First-principles data

Within LAK ΔSCF on r2SCAN geometries, a Ga atom (with a share of the trapped electrons; neighbours O at 1.85, 1.87 and 1.90 Å; nearest metal In at 2.79 Å; 1.66 Å from the defect) at an O vacancy with one H 3.7 Å away (charge -1; as H on metal; the missing O was bonded to 4 In; the metals nearest to the vacant site are Ga at 1.7 Å, In at 1.7 Å, In at 1.8 Å, In at 3.2 Å and Zn at 3.6 Å) in non-crystalline In–Ga–Zn oxide with [In]:[Ga]:[Zn] = 4:1:1 (remark: not checked against measurements; a learned potential made the glass; it may ionize in a larger cell; metals trap two of the electrons, and in HSE06 such forms are almost never as stable as charge +1; without the cell's charged background, about 0.2 eV higher per unit of positive charge) is found to have an E_B(Ga 2p) − ⟨E_B(Ga 2p, defect-free film)⟩ of -0.69 eV.
Within HSE06 ΔSCF on r2SCAN geometries, a Ga atom (neighbours O at 1.88, 1.88, 1.89 and 1.90 Å; nearest metal Ga at 2.97 Å; 3.92 Å from the defect) at an O vacancy (charge +2; the missing O was bonded to 3 Ga; nearest metals Ga at 1.9 Å, Ga at 1.9 Å, Ga at 2.0 Å, Ga at 3.5 Å and Ga at 3.6 Å) in amorphous In-Ga oxide (In:Ga = 1:5) (remark: not checked against measurements; a learned potential made the glass; without the cell's charged background, about 0.2 eV higher per unit of positive charge) is found to have an E_B(Ga 2p) − ⟨E_B(Ga 2p, defect-free film)⟩ of 0.65 eV.
Hg replacing Ga (Hg(Ga)) in gallium(III) nitride (GaN) (charge -1, atom: Ga with 4 N at 1.89 to 1.96 Å, 3.2 Å from the defect) was studied in PBEsol ΔSCF on r2SCAN geometries (remark: such values missed their lab check, which had only other elements), where its Ga 2p XPS chemical shift relative to the defect-free host equals -0.50 eV.
Within HSE06 ΔSCF on r2SCAN geometries, a Ga atom (neighbours O at 1.80, 1.92 and 1.93 Å; H at 1.53 Å; nearest metal Ga at 2.89 Å; 1.53 Å from the defect) at an O vacancy holding two H (charge +2; as one H on metal and a hydroxyl; the missing O was bonded to 2 In and 1 Ga; nearest metals Ga at 1.9 Å, In at 2.3 Å, In at 2.4 Å, In at 3.4 Å and Ga at 3.5 Å) in amorphous indium-gallium oxide (1:2 In:Ga) (remark: not checked against measurements; a learned potential made the glass; includes a lasting rearrangement of the glass; without the cell's charged background, about 0.2 eV higher per unit of positive charge) is found to have an E_B(Ga 2p) − ⟨E_B(Ga 2p, defect-free film)⟩ of -0.06 eV.
Within LAK ΔSCF on r2SCAN geometries, a Ga atom (neighbours O at 1.87, 1.93, 1.97 and 1.99 Å; H at 1.63 Å; nearest metal Ga at 3.02 Å; 1.63 Å from the defect) at interstitial H (charge -1; as H on metal; nearest metals Ga at 1.6 Å, Ga at 1.8 Å, Ga at 2.8 Å, Ga at 2.9 Å and Ga at 3.0 Å) in glassy Ga₂O₃ (remark: not checked against measurements; a learned potential made the glass; usually not the lowest form at this charge; without the cell's charged background, about 0.2 eV higher per unit of positive charge) is found to have an E_B(Ga 2p) − ⟨E_B(Ga 2p, defect-free film)⟩ of -0.44 eV.
Within HSE06 ΔSCF on r2SCAN geometries, F replacing O neighboring Ga replacing Mg (F(O)–Ga(Mg)) in magnesia (MgO) (charge 0, atom: Ga with 5 O at 2.10 to 2.29 Å and 1 F at 2.55 Å, part of the defect) (remark: such values missed their lab check, which had only other elements) is found to have a Ga 2p core-level shift with respect to Ga_Mg in the +1 charge state of -2.02 eV.
Within r2SCAN ΔSCF, a Ga atom (neighbours O at 1.87, 1.89, 1.95 and 2.12 Å; H at 1.73 Å; nearest metal Zn at 2.69 Å; 1.73 Å from the defect) at an O vacancy holding one H (charge +1; as H on metal; the missing O was bonded to 2 Ga and 1 Zn; nearest metals Zn at 1.9 Å, Ga at 2.0 Å, Ga at 2.4 Å, Zn at 3.2 Å and Ga at 3.3 Å) in amorphous gallium-zinc oxide (1:2 Ga:Zn) (remark: not checked against measurements; a learned potential made the glass; without the cell's charged background, about 0.2 eV higher per unit of positive charge) is found to have an E_B(Ga 2p) − ⟨E_B(Ga 2p, defect-free film)⟩ of 0.43 eV.
Within HSE06 ΔSCF on r2SCAN geometries, a Ga atom (with a share of the trapped electrons; neighbours O at 1.92, 1.98 and 2.09 Å; nearest metal Zn at 2.47 Å; 3.84 Å from the defect) at interstitial H (charge -1; as a hydroxyl; nearest metals Ga at 2.5 Å, Zn at 2.6 Å, Ga at 2.7 Å, Zn at 2.8 Å and Ga at 3.0 Å) in amorphous gallium-zinc oxide (5:1 Ga:Zn) (remark: not checked against measurements; a learned potential made the glass; metals trap two of the electrons; without the cell's charged background, about 0.2 eV higher per unit of positive charge) is found to have an E_B(Ga 2p) − ⟨E_B(Ga 2p, defect-free film)⟩ of -0.62 eV.
A Ga atom (with a share of the trapped electrons; neighbours O at 1.86, 1.92 and 1.96 Å; nearest metal Zn at 2.44 Å; 3.38 Å from the defect) at interstitial H (charge -1; as a hydroxyl; nearest metals Zn at 2.2 Å, Zn at 2.3 Å, Ga at 2.4 Å, Ga at 2.5 Å and Zn at 2.6 Å) in amorphous gallium-zinc oxide (1:1 Ga:Zn) was studied in LAK ΔSCF on r2SCAN geometries (remark: not checked against measurements; a learned potential made the glass; metals trap two of the electrons; includes a lasting rearrangement of the glass; without the cell's charged background, about 0.2 eV higher per unit of positive charge), where its E_B(Ga 2p) − ⟨E_B(Ga 2p, defect-free film)⟩ equals -0.48 eV.
Within LAK ΔSCF on r2SCAN geometries, a Ga atom (neighbours O at 1.79, 1.84, 1.88 and 1.90 Å; nearest metal Zn at 2.89 Å; 2.29 Å from the defect) at interstitial H (charge +1; as a hydroxyl; nearest metals Ga at 2.3 Å, Zn at 2.4 Å, Ga at 2.5 Å, Ga at 2.5 Å and Zn at 2.6 Å) in amorphous gallium-zinc oxide (2:1 Ga:Zn) (remark: not checked against measurements; a learned potential made the glass; without the cell's charged background, about 0.2 eV higher per unit of positive charge) is found to have an E_B(Ga 2p) − ⟨E_B(Ga 2p, defect-free film)⟩ of 0.23 eV.
Within PBEsol ΔSCF on HSE06 geometries, a Ga atom (bonded to 3 N at 1.86 to 1.87 Å; 3.2 Å from the defect's centre; 1.4 Å into the GaN from the interface at the Ga face (0001) of GaN) at an O vacancy with added 2 H (charge +4; 1.7 Å into the amorphous Al2O3 from the interface at the Ga face (0001) of GaN) in a stack of Al₂O₃/GaN(0001) (remark: atoms' shifts narrowly missed their lab check; one small model of the interface; the glass has partly ordered; includes a wider rearrangement of the stack; the passivant doesn't stay bonded at the defect) is found to have a Ga 2p XPS chemical shift relative to the average binding energy inside defect-free GaN of 1.92 eV, an initial-state contribution to the Ga 2p core-level shift relative to the mean line position inside defect-free GaN of 1.95 eV and a Ga 2p CLS, final-state term (zero at the mean line inside defect-free GaN) of -0.03 eV.
A Ga atom (neighbours O at 1.82, 1.82, 1.85 and 1.95 Å; nearest metal In at 3.04 Å; 3.04 Å from the defect) at interstitial H (charge +1; as a hydroxyl; nearest metals In at 2.5 Å, In at 2.5 Å, In at 2.6 Å, In at 2.9 Å and Ga at 3.0 Å) in amorphous indium-gallium oxide (2:1 In:Ga) was studied in HSE06 ΔSCF on r2SCAN geometries (remark: not checked against measurements; a learned potential made the glass; without the cell's charged background, about 0.2 eV higher per unit of positive charge), where its E_B(Ga 2p) − ⟨E_B(Ga 2p, defect-free film)⟩ equals -0.32 eV.
Within HSE06 ΔSCF on r2SCAN geometries, a Ga atom (neighbours O at 1.86, 1.89 and 1.90 Å; H at 1.57 Å; nearest metal In at 3.00 Å; 1.57 Å from the defect) at an O vacancy holding one H (charge -1; as H on metal; the missing O was bonded to 2 In, 1 Ga and 1 Zn; nearest metals In at 1.7 Å, Ga at 2.0 Å, In at 2.4 Å, Zn at 2.7 Å and Zn at 3.4 Å) in InGaZnO₄ in a low-density amorphous state at 4.75 g/cm³ (remark: not checked against measurements; a learned potential made the glass; it may ionize in a larger cell; metals trap two of the electrons, and in HSE06 such forms are almost never as stable as charge +1; without the cell's charged background, about 0.2 eV higher per unit of positive charge) is found to have an E_B(Ga 2p) − ⟨E_B(Ga 2p, defect-free film)⟩ of 0.09 eV.
A Ga atom (with a share of the trapped electrons; neighbours O at 1.91, 1.93 and 1.97 Å; nearest metal Zn at 2.56 Å; 3.16 Å from the defect) at interstitial H (charge -1; as a hydroxyl; nearest metals Ga at 2.4 Å, Ga at 2.6 Å, Zn at 2.7 Å, Ga at 2.8 Å and In at 3.0 Å) in non-crystalline In–Ga–Zn oxide with [In]:[Ga]:[Zn] = 1:4:1 was studied in r2SCAN ΔSCF (remark: not checked against measurements; a learned potential made the glass; it may ionize in a larger cell; metals trap two of the electrons, and in HSE06 such forms are almost never as stable as charge +1; without the cell's charged background, about 0.2 eV higher per unit of positive charge), where its E_B(Ga 2p) − ⟨E_B(Ga 2p, defect-free film)⟩ equals -1.13 eV.
A Ga atom (with a share of the trapped electrons; neighbours O at 1.88, 1.93 and 2.02 Å; nearest metal Zn at 2.65 Å; 1.6 Å from the defect) at an O vacancy (charge 0; the missing O was bonded to 1 In, 1 Ga and 1 Zn; nearest metals Zn at 1.6 Å, Ga at 1.6 Å, In at 2.2 Å, Ga at 3.2 Å and Ga at 3.7 Å) in amorphous In-Ga-Zn oxide (In:Ga:Zn = 3:2:1) was studied in LAK ΔSCF on r2SCAN geometries (remark: not checked against measurements; a learned potential made the glass), where its E_B(Ga 2p) − ⟨E_B(Ga 2p, defect-free film)⟩ equals -0.47 eV.